DFT results

## amorphous Ta2O5 with 4.7 OH per nm², band of the O-H stretch of hydrogen-bonded OH bonded to Ta (one mode per cell), 1.3 nm² cell
rev-vdW-DF2 results
remark: such values missed their lab check in r2SCAN+rVV10; one small patch, and a learned potential made the glass
harmonic frequency: 3333 cm-1

## polar orthorhombic (Pca21) HfO2 with uncompensated vacancies on 4.69% of the O sites, stress-free, Hf32O61 cell, uniform polarization reversal with the polar and spacer layers swapping roles
LDA results
remark: not checked against measurements
ferroelectric switching barrier: 74.4 meV per formula unit
energy of the switched state relative to the initial state, with the dopant sites unchanged: 17.2 meV per formula unit
ferroelectric polarization P_s along c, half of the total reversal 2P_s: 58.4 μC/cm²

## gaseous P(SMe)3
PBE0-D3(BJ) results
interatomic distance between the central phosphorus atom and the sulfur atom of the ligand: 2.112 Å
IAO partial charge of the central P atom: 0.33 e
atoms-in-molecules (AIM) charge of the central P atom: 0.93 e

## amorphous In-Ga-Zn-O (In:Ga:Zn = 1:1:2), Zn atom (neighbours O at 1.85, 1.86 and 2.02 Å; nearest metal In at 3.05 Å; 2.39 Å from the defect) at an O vacancy (charge +1; the missing O was bonded to 1 In, 1 Ga and 2 Zn; nearest metals In at 1.8 Å, Zn at 2.4 Å, Zn at 2.4 Å, Ga at 2.7 Å and Zn at 3.4 Å)
r²SCAN results
remark: not checked against measurements; a learned potential made the glass; the isotropic part lacks core polarization; this form is never the stable one in HSE06
⁶⁷Zn Fermi contact coupling constant: -6.4 MHz
⁶⁷Zn hyperfine coupling A_xx (smallest-magnitude principal value): 1.6 MHz
⁶⁷Zn hyperfine principal value (intermediate in magnitude): -6.8 MHz
⁶⁷Zn HFC tensor principal value of greatest magnitude: -13.9 MHz

## the reaction MoONCl2* → MoONCl* + Cl* on Mo/N-terminated β-Mo2N(001)
RPBE//rev-vdW-DF2 results
remark: this method puts whole depositions too far uphill
energy change of the surface reaction, each species adsorbed on its own: -0.10 eV

## gaseous ScCl3(C2H4), name: trichloro(ethylene)scandium
ωB97M-V without VV10//ωB97X-D3(BJ) results
dipole moment: 4.16 D

## carbon substituting for sulfur in a free-standing 2H Janus MoSSe single layer
r²SCAN+rVV10 results
thermodynamically stable charge state with the Fermi level at mid-gap: 0.00 e

## gaseous Ti(C5H4tBu)2Cl2, from the crystal with space group P21, 2 formula units per primitive cell
rev-vdW-DF2 results
dipole moment: 4.62 D
mean Ti–Cl bond distance: 2.330 Å
mean Ti–C bond distance: 2.421 Å